crystal, symmetry, case, method, remark, conduction-band effective mass [mₑ]
trigonal In6TeSe2S3, P3m1, -, r2SCAN+D4, -, 0.15
monoclinic Ga4Al2N5P, Cm, -, r2SCAN meta-GGA, -, 0.20
triclinic C18H4F4N4S4, P-1, at 1 GPa, r2SCAN+rVV10, doubtful, 1.64
tetragonal scheelite bismuth vanadate, -, -2% uniaxial strain along [001], HSE06 hybrid DFT, -, 1.08
rhombohedral titanium nitride bromide, R-3m, +1.5% biaxial strain in the (0001) plane, DFT-LDA, -, 1.39
C10H6Cl6N2O2, P-1, -, DFT-LDA, -, 1.35
orthorhombic Cu2Bi2ZrO4SeS, Cmcm, -, r2SCAN meta-GGA, -, 0.24
hexagonal ordered BCl1.5I1.5, P-6, -, r2SCAN+D3(BJ), -, 1.93
Pb4GaTaO8, Cmmm, -, r2SCAN meta-GGA, -, 0.37
SrCaTi4O10, P1, -, DFT (PBEsol), doubtful, 1.26
monoclinic C6H4BBrO2, C2/c, "-2.25% biaxial strain in the (001) plane, other dimensions held", r2SCAN meta-GGA, -, 1.56
rhombohedral C4Cl3CoO4Pb, R3, on the lattice of C4Cl3CoO4Ge, mBJ, -, 4.55
Ga5P3As2, C2, -1% biaxial strain in the (010) plane, r2SCAN meta-GGA, doubtful, 0.30
C10Br8N2, P21/c, -, r2SCAN+D3(BJ), doubtful, 2.61
Cs2PtF6, P-3m1, -, rev-vdW-DF2, -, 3.53
H8N2ClF, F-43m, at 5 GPa, r2SCAN meta-GGA, -, 0.44